Ga1 O4 V1 (1 1 0) (#63), 9.2 Å thick film | vdW-DF-C09 (remark: doubtful: it includes the strain energy of another functional's geometry) | surface energy per unit area 2.25 J/m^2
Co3 Fe2 Ni2, film with its surfaces parallel to the (100) planes, thickness: approx. 8 Å, indexing: ordered cell, substitution: Ru for outermost Fe | HSEsol | work function Φ 4.17 eV
tetragonal PdS, substitutional Fe on the Pd site (site 2 of 3), on 1 of 16 sublattice sites | r2SCAN (remark: doubtful: the run may have ended in a false, metastable or unconverged electronic or spin state) | doped-site bond distance d$_{avg}$, averaged over the 4 nearest neighbours 2.295 Å
Co5 Ni3 (#65), substitutional Pt on the Co site (site 1 of 3), on 1 of 20 sublattice sites | r2SCAN | density of states within about 0.4 eV of the Fermi energy 0.853 states/eV per atom | spin polarization around the Fermi energy -68.73 % | total magnetization of the cell 44.16 μ_B | largest single-site spin moment (m$_{max}$) 1.996 μ_B
Ba2IrBiO6 (P-1) | HSEsol (remark: doubtful) | volume 14.8 A^3/atom
Au1 Ba4 Sr1 (#11), substitutional Ga on the Au site, on 1 of 4 sublattice sites | r2SCAN | cell length a 7.224 Å | cell length b 8.696 Å | c lattice constant 10.55 Å | doped-site bond distance d$_{avg}$, averaged over the 6 nearest neighbours 3.380 Å
Ga8 Sn1 (#139) | r2SCAN | formation energy per atom 0.16 eV/atom
Ga4 Mg5 Zn1 (#123) | r2SCAN | formation energy per atom -0.10 eV/atom
Co4 Rh1 (#139) | PET-OMat-S (machine-learned potential) | volume 11.6 A^3/atom
Co1 I1 S1 (#12), 2D slab, number of layers: 1 | evGW0@r2SCAN | calculated direct gap E$_{g}$,dir 2.340 eV
In1 La1 Mg1 Sr1 (1 1 0) (#99), 11.1 Å thick film | r2SCAN | density of states within about 0.2 eV of the Fermi energy 0.920 states/eV per atom
ZrNbMoN3 (P-3m1), Sn substituting for Mo, 1 in 8 | HSE06 | density of states within about 0.4 eV of the Fermi energy 0.287 states/eV per atom